Calculated properties

r²SCAN+rVV10 gives MoOCl4 adsorbed on a full inhibitor layer of acetic acid (bound by AcOH + OH* → C2H3O2* + H2O; 3.4 per nm²) on OH-terminated amorphous SiO2 (4.1 OH nm⁻²) (lateral cell area: 1.45 nm²) (remark: not checked against measurements; one patch of a glass that a learned potential made; the slab has a lower form) an energy of molecular adsorption, with negative values meaning bound of -1.01 eV.